Computed values

1. WLuO4 (P2/c), (010) surface plane, on: anion, u: W 1.5: r²SCAN+U with 1.5 eV on W anion-site hydrogen adsorption energy ΔE_ads 0.11 eV
2. rocksalt-derived NbMg2N3 (C2/m): PBEsol cell volume per atom 10.3 Å3/atom
3. Al9Co4Zr11 (Cmmm): r2SCAN formation energy -0.48 eV per atom
4. Sc5YN6 (C2/m), sulfur on the nitrogen site: a hydrogen-like model (on r²SCAN's band mass) (remark: a hydrogen-like estimate) HSE06 donor charge transition level below the conduction band minimum 0.00 eV, deepest defect transition level measured from the nearer of the VBM and CBM (HSE06) 0.00 eV